Computed values

| Crystal | Space group | Functional | Remark | DOS within ~0.2 eV of EF [states/eV per atom] |
|---|---|---|---|---|
| MgSn₅ | #65 | HSE06 hybrid DFT | doubtful: it relaxed to a cell whose proportions differ from the given one's by over 8% | 0.429 |
| ReGe | #198 | MS1 | - | 0.691 |